First-principles data

1. MnTiSb (001) [Pnma], 11.7 Å film: DFT (PBEsol) calculated energy gap 0.00 eV
2. NiAs-type BaO [P63/mmc], Lu substituting for Ba, 1 in 18: HSE06+SOC (remark: doubtful: the k-mesh, or the interpolation on it, may be too coarse) calculated largest gap near E_F 3.474 eV; vs experimental value: undoped BaO (NaCl structure, Fm-3m): band gap 3.98 eV (2 K, direct, at X)
3. IrWO4 [I41md]: OFR2 (remark: doubtful: it includes the strain energy of another functional's geometry) heat of formation -1.41 eV/atom
4. ordered Mg₀.₅Cd₀.₅S (010) [Pmc2₁], 7.0 Å film: DFT-LDA electron affinity (EA) 4.29 eV